- BeGeF<sub>6</sub> in R-3: DFT (r2SCAN) volume per atom 10 A^3/atom
- zirconium titanium nickel telluride Zr<sub>3</sub>Ti<sub>3</sub>NiTe<sub>2</sub> in P-62m: DFT (r2SCAN) volume per atom 19 A^3/atom
- rubidium thallium oxide RbTlO<sub>2</sub> in R-3m: r2SCAN+rVV10 volume per atom 17 A^3/atom
- NaGe<sub>2</sub>N<sub>3</sub> in Imm2: DFT (r2SCAN) volume per atom 12 A^3/atom
- mercury hafnium fluoride HgHfF<sub>6</sub> in R-3: DFT (r2SCAN) volume per atom 16 A^3/atom
- sodium indium chloride NaIn<sub>2</sub>Cl<sub>3</sub> in Cmmm: r2SCAN+rVV10 volume per atom 27 A^3/atom
- phenakite-type beryllium phosphorus nitride: DFT (r2SCAN) volume per atom 9 A^3/atom
- MgTeCl<sub>6</sub> in P-31c: r2SCAN+rVV10 volume per atom 26 A^3/atom